- Ba2In2Bi3 in #12: r²SCAN+rVV10 states at the Fermi level 0.19 per eV per atom